First-principles data

With r2SCAN, we obtain for tetragonal Pb$_5$Te$_4$I in I4/m a calculated energy gap of 0.00 eV. With HSE06, we obtain for CuBSe2 in Pna21 a calculated energy gap of 2.67 eV. With HSE06, we obtain for cubic Cs$_2$InPO$_4$ in P2$_1$3 a calculated energy gap of 4.03 eV. Calculations on orthorhombic Ge$_2$B$_2$As$_4$O$_{13}$ in Pba2 with HSE06 yield a calculated energy gap of 5.66 eV. With r2SCAN, we obtain for hexagonal Ca$_3$Mg$_6$Ge$_2$Si$_3$ in P6$_3$/m a calculated energy gap of 0.43 eV. Calculations on cubic NaY$_3$Se$_4$ in Pm$\bar{3}$m with HSE06 yield a calculated energy gap of 0.00 eV. Calculations on tetragonal ZnSnP$_2$ in P$\bar{4}$m2 with r2SCAN yield a calculated energy gap of 0.86 eV. Experimentally, ZnSnP2 (I-42d) has a band gap of 1.45 eV (298 K). Calculations on orthorhombic CuNb$_2$HS$_4$ in Pmma with HSE06+D3 yield a calculated energy gap of 0.43 eV. With r2SCAN, we obtain for tetragonal BaLa$_2$Sc$_2$Ru$_2$As$_2$O$_5$ in I4/mmm a calculated energy gap of 0.00 eV. With HSE06, we obtain for monoclinic Mg$_2$Cd$_8$Sb$_3$As$_{17}$ in C2 a calculated energy gap of 1.07 eV. With r²SCAN+rVV10, we obtain for Ac4As3 in Pm-3m a calculated energy gap of 0.00 eV. Calculations on orthorhombic Al$_3$Si$_{10}$P$_3$ in Pmm2 with HSE06 yield a calculated energy gap of 1.27 eV. With r2SCAN, we obtain for CoPtSn4 in P4/mmm a calculated energy gap of 0.00 eV. With HSE06, we obtain for cubic IrPTe in P2$_1$3 a calculated energy gap of 1.55 eV. Calculations on monoclinic LiGaWMo$_2$O$_8$ in Cm with HSE06 yield a calculated energy gap of 2.80 eV. With HSE06, we obtain for orthorhombic HfSn$_2$O$_6$ in Pnnm a calculated energy gap of 3.70 eV.